{"formula": "tetragonal Pt₉Fe₂Mn", "sg": "P4/mmm, tetragonal", "xc": "r²SCAN", "bulk modulus [GPa]": 241}
{"formula": "CaLa9Sn2", "sg": "P4/mmm", "xc": "r²SCAN", "theoretical fundamental gap including spin–orbit effects [eV]": 0.00}